First-principles data

Task: estimate the r2SCAN result for Rh3VS4 (No. 215).
Answer: max. NQR freq. (S) 9.14 MHz

Task: estimate the r2SCAN result for MgPd2ZnGa (No. 11).
Answer: V/N 15.0 Å^3/atom

Q: What does r2SCAN give for TiNbWIr (No. 216)?
A: The Ir 5d electron count per atom (filled states) is 7.8 and the normalized first moment of the occupied Ir 5d projected density of states about EF is -3.98 eV.

Task: estimate the r2SCAN result for Ta3W (No. 166).
Answer: Ta 5d partial density of states at the Fermi level per eV per Ta atom 0.91 and W 5d partial density of states at the Fermi level per eV per W atom 0.63

Q: What does r2SCAN give for LiCuAu2 (No. 123)?
A: The real part of the dielectric function at 633 nm is -12 and the optical dielectric constant (imaginary part, 633 nm) is 5.7.

Q: What does r2SCAN give for Dy2Rh3Si5 (No. 15)?
A: The lightness (L*) is 72, the CIELAB red-green coordinate a* is 0.00, the yellowness (b*) is 3 and the C* (CIELAB color) is 3.

Task: estimate the r2SCAN result for Nb4W5Mo (No. 123).
Answer: hyperbolic window width 0.00 eV and mean imaginary part of the interband dielectric function from 800 to 2500 nm 31

Task: estimate the r2SCAN+rVV10 shifted to the HSE06 gap result for Tl5BiS4 (No. 12).
Answer: n(589 nm) at 34° from c 4.15, refractive index for 589 nm light polarised parallel to the b-axis 4.36 and 589 nm refractive index along an indicatrix axis inclined at 56° to a 4.46

Task: estimate the r2SCAN result for V5Co (No. 65).
Answer: imaginary part of the interband dielectric function at 3 eV 25 and imaginary part of the interband dielectric function at 5 eV 9.2

Q: What does r2SCAN give for Ba4AgTa3O12 (No. 229)?
A: The G is 65.7 GPa, the Young modulus is 171 GPa, the Poisson's ratio is 0.30, the mass density is 7.93 g/cm³, the modulus of hydrostatic compression is 144 GPa and the universal anisotropy factor AU is 0.14.

Task: estimate the r2SCAN result for Ti3PtN (Pm-3m).
Answer: elastic stiffness C11 413 GPa, elastic stiffness C12 119 GPa and elastic stiffness C44 94.7 GPa

Task: estimate the r2SCAN+U result for NiMoO4·H2O (No. 15).
Answer: largest sphere-integrated spin magnetisation 1.70 μB, mean spin-splitting energy over the uppermost 1 eV of the occupied bands 0.071 eV, avg. spin splitting (CBM to CBM + 1 eV) 0.072 eV and E(best non-AM order) − E(best AM order) 0.4 meV per magnetic atom